crystal	symmetry	system	theory	result
monoclinic TiSiO₄	P2₁	at the lattice parameters of GeSiO₄	DFT-PBEsol	average nearest-neighbor distance 1.685 Å; mean Ti-site bond distance (CN = 4) 1.806 Å
fluorite-type NiSi₂	-	uniaxial strain ∥ [001]: +2.4%	DFT (r2SCAN)	density of states within about 0.2 eV of the Fermi energy 0.273 states/eV per atom; mean Fermi velocity ⟨vF⟩ 7.195 10⁵ m/s
PbZnO2	P4/nmm	-	rev-vdW-DF2	direction-averaged hole mass mh (harmonic mean) 0.808 m_e
L12 YIn₃	-	-	DFT-PBE	bulk modulus B0 54 GPa